First-principles data

Ir [Fm-3m], freestanding [100]-oriented nanowire, 1.68 nm in diameter,, periodic cell of 60 atoms, current parallel to the wire, at 300 K by DFT (r2SCAN) (remark: not checked against measurements; the k-mesh may miscount a channel) → ballistic conductance 22.9 G₀, ballistic conductance per cross-sectional area 0.796 ×10¹⁵ S/m², ratio to the bulk's ballistic conductance per area 0.394, ratio to the bulk's conductivity (at the same constant relaxation time) 0.193
CoSi2 [Fm-3m], free-standing 0.46 nm diameter [110] nanowire, 5 atoms per repeat, as Co2Si3, 300 K, current along the wire by PBEsol on rescaled r2SCAN geometries (remark: not checked against measurements; functionals differ widely on its moments; very sensitive to the Fermi level) → ballistic conductance (Fermi level shifted by -0.2 eV) 3.89 G₀, ballistic conductance (Fermi level shifted by -0.1 eV) 3.95 G₀, ballistic conductance (Fermi level shifted by +0.1 eV) 1.40 G₀, ballistic conductance (Fermi level shifted by +0.2 eV) 2.53 G₀
RhSi [P2$_{1}$3], freestanding [111]-oriented nanowire, 0.75 nm in diameter,, 28-atom Rh$_{14}$Si$_{14}$ repeat unit, axial transport at 300 K by PBEsol + non-self-consistent spin-orbit coupling on rescaled r2SCAN geometries (remark: not checked against measurements; partly reconstructed from the ideal cut) → ballistic conductance (Fermi level shifted by -0.2 eV) 1.35 G₀, ballistic conductance (Fermi level shifted by -0.1 eV) 0.918 G₀, ballistic conductance (Fermi level shifted by +0.1 eV) 0.870 G₀, ballistic conductance (Fermi level shifted by +0.2 eV) 0.449 G₀
NiSi [Pnma], free-standing 0.6 nm diameter [010] nanowire, 8 atoms per repeat, as Ni4Si4, 300 K, current along the wire by PBEsol on rescaled r2SCAN geometries (remark: not checked against measurements) → ballistic conductance (Fermi level shifted by -0.2 eV) 1.94 G₀, ballistic conductance (Fermi level shifted by -0.1 eV) 2.76 G₀, ballistic conductance (Fermi level shifted by +0.1 eV) 4.69 G₀, ballistic conductance (Fermi level shifted by +0.2 eV) 2.86 G₀